First-principles data

Formula, Case, Theory, Remark, Electric quadrupole coupling constant C_Q of the O-17 nucleus [MHz]
amorphous InGaZnO4 (cooled at 3 K/ps), "O atom (bonded to 1 In and 2 Ga; 3.86 Å from the defect) at interstitial H (charge -1; as a hydroxyl; nearest metals In at 2.5 Å, Zn at 2.6 Å, In at 2.6 Å, Ga at 2.8 Å and Zn at 2.8 Å)", LAK on r²SCAN geometries, "such values missed their lab check; a learned potential made the glass; it may ionize in a larger cell; metals trap two of the electrons, and in HSE06 such forms are almost never as stable as charge +1", 3.67